Computed values

Calculations on Ti2CoNiSi2 (space group R3m) with DFT-LDA (remark: doubtful: it includes the strain energy of another functional's geometry) yield a formation enthalpy of -0.44 eV atom⁻¹.